According to rev-vdW-DF2, solid Be4(NO3)6O (molecular crystal, space group Pa-3, 8 formula units per primitive cell) (remark: this method missed its lab check on differences between like compounds) has a zero-point energy difference (gas − solid) of -4.2 kJ/mol. According to rev-vdW-DF2, solid Y(hfac)3(C4H6N2)2 (C4H6N2 has SMILES Cn1ccnc1) (molecular crystal, space group C2/c, 2 formula units per primitive cell, hypothetical packing copied from the Dy analogue, an ordered model of a disordered crystal) (remark: this method missed its lab check on differences between like compounds) has a zero-point energy difference (gas − solid) of -6.8 kJ/mol.